DFT results

Calculations on vanadium(II) bromide (VBr2) [P-3m1] with MACE-MPA-0+D3(BJ) (machine-learned potential) yield a mean atomic volume of 25.1 Å³/atom. With optPBE-vdW, we obtain for Sb4Se3 [R-3m] (under 2 GPa) a lowest q = 0 optical phonon frequency ν_opt (minus sign if imaginary) of 34.80 1/cm. With rVV10, we obtain for sodium hexabromoplatinate(IV) (Na2PtBr6) [R-3] an elastic stiffness constant C44 of 10.41 GPa, a highest phonon frequency at q = 0 for the cell used in the calculation of 212.9 1/cm and a Poisson's ratio (Hill) of 0.302. Calculations on MgCd6SeTe6 [R3m] with PBEsol yield a lowest q = 0 optical phonon frequency ν_opt (minus sign if imaginary) of 16.49 1/cm, an average lattice thermal conductivity at room temperature of 3.818 W/mK, a κ_lat ⊥ c at room temperature of 4.037 W/mK, a κL,c(300 K) of 3.379 W/mK and a Tr(κL)/3 at room temperature with zero isotopic mass variance of 3.882 W/mK. With EAM (force field), we obtain for TiNiCo5 [P4/mmm] (remark: doubtful: it relaxed to a cell whose proportions differ from the given one's by over 8%) a B0 of 139 GPa. With r²SCAN, we obtain for Ge2Sn4SiC [Amm2] (+0.8% strain applied along the [100] axis) (remark: without LO-TO splitting) a highest phonon wavenumber at q = 0 (without LO–TO splitting) of 490 1/cm. Calculations on ordered Mo0.5W0.5N [P-6m2] with RPA@r2SCAN yield a formation energy from the elements of 0.11 eV atom⁻¹. Calculations on Pt6AuMn [Fm-3m] with HSE06 (remark: not the ground state) yield a formation energy from the elements of -0.26 eV atom⁻¹. Calculations on Pt2Cu5Ag [I4/mmm] with EAM (force field) yield a mean atomic volume of 12.8 Å³/atom. Calculations on NaCaCdInBr6 [R3] with PBEsol yield a theoretical energy band gap of 2.17 eV. Calculations on ZnAgCu [P3m1] with PBEsol yield a lowest q = 0 optical phonon frequency ν_opt (minus sign if imaginary) of 71.62 1/cm, a phonon contribution to the basal-plane electrical resistivity at room temperature of 4.652 micro-ohm cm, a c-axis electron-phonon resistivity at room temperature of 4.105 micro-ohm cm and a dimensionless electron–phonon coupling λel-ph of 0.290. With LDA, we obtain for MgAgCu2 [I4/mmm] a mean atomic volume of 13.7 Å³/atom.